DFT-HSE06 run on TlAgInCl6 [C2] finished: magnitude of the largest Ag magnetic moment within atomic spheres = 0.41 μ_B, magnitude of the largest Cl magnetic moment within atomic spheres = 0.13 μ_B
DFT-HSE06 run on TaFr₂At₆ [I4/mmm, no. 139] finished: magnitude of the largest Ta magnetic moment within atomic spheres = 0.73 μ_B
DFT-HSE06 run on V4O3F9 [P1] finished: magnitude of the largest V magnetic moment within atomic spheres = 1.44 μ_B, magnitude of the largest O magnetic moment within atomic spheres = 0.16 μ_B
DFT-HSE06 run on cesium rubidium chromium chloride Cs₂RbCrCl₆ [Fm3̄m, no. 225] finished: magnitude of the largest Cr magnetic moment within atomic spheres = 2.75 μ_B
DFT-HSE06 run on potassium iron plutonium oxide K₂FePuO₆ [Fm3̄m, no. 225] finished: magnitude of the largest Fe magnetic moment within atomic spheres = 3.98 μ_B, magnitude of the largest Pu magnetic moment within atomic spheres = 1.66 μ_B
DFT-HSE06 run on C₁₈H₂₀CuN₆O₁₀ [P1̄, no. 2] finished: magnitude of the largest Cu magnetic moment within atomic spheres = 0.74 μ_B
DFT-HSE06 run on copper zirconium titanium oxide CuZrTiO₅ [P2₁2₁2₁, no. 19] finished: magnitude of the largest Cu magnetic moment within atomic spheres = 0.73 μ_B
DFT-HSE06 run on strontium lanthanum platinum oxide Sr₂LaPtO₆ [P2₁/c, no. 14] finished: magnitude of the largest Pt magnetic moment within atomic spheres = 0.41 μ_B, magnitude of the largest O magnetic moment within atomic spheres = 0.11 μ_B